Formula & Symmetry & Functional & Result \\
\hline
Y$_{2}$CuSi & #38 & r²SCAN & Y 4d orbital occupancy per atom 2.0; centre of gravity of the occupied Y 4d states with respect to the Fermi energy -1.83 eV; Cu 3d orbital occupancy per atom 9.7; centre of gravity of the occupied Cu 3d states with respect to the Fermi energy -3.30 eV; Si 3p orbital occupancy per atom 3.4; centre of gravity of the occupied Si 3p states with respect to the Fermi energy -2.22 eV \\
PuNbO$_{6}$ & #148 & r2SCAN shifted to the HSE06 gap & calculated E$_{onset}$ − E$_{g}$ 0.16 eV; lowest photon energy with direct absorption coefficient α$_{dir}$ ≥ 10 μm⁻¹ 2.64 eV; direct absorption coefficient at 589 nm 0.00 per μm; ideal solar cell efficiency η (thickness L = 0.5 μm, direct absorption) 12.7 % \\
Ba$_{3}$IrO$_{6}$ & #225 & r²SCAN & magnitude of the Ir spin magnetic moment with spin-orbit coupling 1.12 μB \\
Y4Rh9Ge5 & R-3m & r²SCAN & unscreened plasma frequency 3.37 eV; Fermi-surface rms average of v$_{F}$ 3.99 ×10⁵ m/s; ρλ 19.7 ×10⁻¹⁶ Ω m²; minimum plasma frequency 2.21 eV; plasma frequency along the direction where it is highest 4.92 eV; product of bulk resistivity and mean free path (ρ$_{0λ}$) along the optimal axis 10.8 ×10⁻¹⁶ Ω m² \\
Ca2Cu4ZnSi3 & P-4m2 & r²SCAN & shear modulus 45.7 GPa; Young's modulus E 118 GPa; Poisson's ratio ν 0.29; ρ 4.95 g cm⁻³; modulus of hydrostatic compression 94.6 GPa; elastic anisotropy (universal index) 0.58 \\
AgZn$_{14}$Ga & #38 & r²SCAN & spectral extent of optical hyperbolicity 0.00 eV; absorptive part ε$_{2}$ of the interband dielectric function averaged from 800 to 2500 nm 28 \\
Mg6GaGe2 & Immm & r²SCAN & bulk resistivity times mean free path along the axis where the product is largest 31.7 ×10⁻¹⁶ Ω m² \\
Mg$_{4}$Rh$_{3}$Au & #166 & r²SCAN & spectral reflectance R(λ) at 450 nm 54 %; spectral reflectance R(λ) at 550 nm 63 %; spectral reflectance R(λ) at 633 nm 64 %; spectral reflectance R(λ) at 650 nm 64 % \\
W$_{3}$Te$_{4}$ & #148 & r2SCAN+rVV10 & shear modulus 18.2 GPa; Young's modulus E 48.0 GPa; Poisson's ratio ν 0.32; ρ 9.81 g cm⁻³; modulus of hydrostatic compression 43.9 GPa; elastic anisotropy (universal index) 7.7 \\
BaCu(SO4)2 & P-1 & r2SCAN+U & Néel temperature 0.43 K; mean-field transition temperature T$_{MF}$ 1.5 K; asymptotic Curie temperature -1.4 K; magnon bandwidth W 0.81 meV; maximum magnon velocity v$_{max}$ 0.52 km s⁻¹ \\
Sr$_{2}$PdPt & #225 & r²SCAN & Pd 4d orbital occupancy per atom 9.7; centre of gravity of the occupied Pd 4d states with respect to the Fermi energy -2.21 eV; Pt 5d orbital occupancy per atom 9.5; centre of gravity of the occupied Pt 5d states with respect to the Fermi energy -2.34 eV \\
Ti$_{5}$NbPt$_{6}$ & #65 & r²SCAN & Ti 3d orbital occupancy per atom 2.9; centre of gravity of the occupied Ti 3d states with respect to the Fermi energy -2.09 eV; Nb 4d orbital occupancy per atom 4.4; centre of gravity of the occupied Nb 4d states with respect to the Fermi energy -2.47 eV; Pt 5d orbital occupancy per atom 8.9; centre of gravity of the occupied Pt 5d states with respect to the Fermi energy -4.20 eV \\
Sr$_{2}$Rh$_{5}$InB$_{2}$ & #127 & r²SCAN & atomic volume 16 Å^3/atom \\
Ca$_{5}$Cu$_{2}$N$_{4}$ & #130 & r²SCAN & energy offset between the first and second valence bands 0.00 eV \\
C$_{10}$H$_{12}$O$_{3}$ & #2 & r2SCAN+rVV10 & formation enthalpy -0.3 eV atom⁻¹ \\
C$_{2}$H$_{8}$AsNO$_{6}$ & #14 & r2SCAN+rVV10 & shortest H–O bond length 1.01 Å; shortest H–N bond length 1.03 Å; shortest C–H bond length 1.09 Å; shortest C–O bond length 1.22 Å; shortest As–O bond length 1.66 Å \\